Simulation summary

According to DFT-PBEsol, GaAl2P2As [Imm2] has a mean electronic relative permittivity of 9.573 and a long-wavelength refractive index (mean over directions) of 3.094.
According to DFT-PBE, the (001) surface of ferrite (Fe) (9.9 Å thin film) has a work function of 3.87 eV. As measured, it has a work function of 4.4 eV ((001) face, approximate value).
According to MACE-MPA-0 (machine-learned potential), Cd₃BaO₄ [Pm-3m] (remark: doubtful: the cell and its end members may not have kept one structure) has an energy of mixing from BaO and CdO in the Fm-3m structure of 168.1 meV/atom.
At the SevenNet-l3i5 (machine-learned potential) level, Mg₂Ag₃LiC₄O₁₂ [P1] shows an energy of formation of -1.48 eV per atom.